Simulation summary

When TiO5S (C2/c, #15) is calculated with r2SCAN shifted to the HSE06 gap, the refractive index extrapolated to infinite wavelength is 1.93, the high-frequency dielectric constant is 3.72, the refractive index at a wavelength of 589 nm is 1.99, the birefringence in the long-wavelength limit is 0.193, the double refraction for 589 nm light is 0.225 and the Abbe number is 21.